DFT results

## C49 HfSi2 (space group Cmcm), neutral H interstitial, 30-atom cell
GGA-PBEsol results
largest shift of a host atom: 0.120 Å

## In4As3P (space group P-43m), As_i^{0}, supercell size: 32 atoms
GGA-PBEsol results
largest shift of a host atom: 1.150 Å